Computed values

HSE06 + Boltzmann transport with a constant relaxation time predicts that cubic Laves phase LaNi2 (r2SCAN structure) (remark: the same calculation in r2SCAN missed its lab check on Hall coefficients for a constant mean free path) has an ordinary RH at 295 K (low-field limit, negative if electron-like) of 3.75 ×10⁻¹⁰ m³/C.

r²SCAN+SOC + Boltzmann transport with a constant relaxation time predicts that LiIrIn2 (Fm-3m) (r2SCAN structure) (remark: the same calculation in r2SCAN missed its lab check on Hall coefficients for a constant mean free path) has an ordinary RH at 295 K (low-field limit, negative if electron-like) of 1.41 ×10⁻¹⁰ m³/C.

r²SCAN+SOC + Boltzmann transport with a constant mean free path gives Ba5Ga5Sn (P-6m2) (r2SCAN structure) (remark: the same calculation in r2SCAN missed its lab check; may not be converged) an ordinary RH at 295 K (H ∥ a, low-field limit, negative if electron-like) of 14.9 ×10⁻¹⁰ m³/C, an ordinary Hall resistivity per unit field ρH/B at 295 K for weak B along c (negative for electron-like conduction) of -3.94 ×10⁻¹⁰ m³/C and an ordinary RH at 295 K (low-field limit, directional average, negative if electron-like) of 8.61 ×10⁻¹⁰ m³/C.

r²SCAN + Boltzmann transport with a constant mean free path gives TiOsSi (Ima2) (r2SCAN structure, axes c < a < b) (remark: this method missed its lab check; a component's sign depends on the scattering that is assumed; the bands' parts of the mean Hall coefficient nearly cancel, so unequal scattering could change even its sign; so anisotropic that a polycrystal's value can lie far from the mean) an ordinary RH at 295 K (H ∥ a, low-field limit, negative if electron-like) of 0.452 ×10⁻¹⁰ m³/C, a 295 K ordinary Hall coeff. (low field, B along b, − for electrons, + for holes) of 5.53 ×10⁻¹⁰ m³/C, an ordinary Hall resistivity per unit field ρH/B at 295 K for weak B along c (negative for electron-like conduction) of -9.71 ×10⁻¹⁰ m³/C and an ordinary RH at 295 K (low-field limit, directional average, negative if electron-like) of -1.25 ×10⁻¹⁰ m³/C.